DFT-r2SCAN predicts that Ba7Ge6 [Pnma] has a states at the Fermi level of 0.59 per eV per atom.

DFT-r2SCAN predicts that ordered Ba0.75Sr0.25Mg2 [R3m] has a states at the Fermi level of 1.05 per eV per atom.

DFT-r2SCAN gives Hf2Ga [I4/mcm] a states at the Fermi level of 0.83 per eV per atom.

DFT-r2SCAN gives Ta6NiAl2 [P-62m] a states at the Fermi level of 0.54 per eV per atom.

DFT-r2SCAN gives CaOs4Si2 [Cmmm] a states at the Fermi level of 0.16 per eV per atom.

DFT-r2SCAN gives Y3Cu6Ga5 [Immm] a states at the Fermi level of 0.47 per eV per atom.

DFT-r2SCAN predicts that Na2Sr2Zn [I4/mmm] has a states at the Fermi level of 0.44 per eV per atom.

DFT-r2SCAN gives Ba2MgZn3In4 [P-4m2] a states at the Fermi level of 0.41 per eV per atom.